Simulation summary

an O vacancy with added H near the interface of amorphous HfO2 on amorphous SiO2, 2.0 Å into the amorphous HfO2 from interface 1 / r2SCAN (remark: one site in one model; the defect moves or rebonds away from this site; a lower structure may be missing; not checked against measurements) / H binding energy relative to interstitial H 3.8 Å into a-HfO2, positive if bound, EF at midgap of a-HfO2: -0.31 eV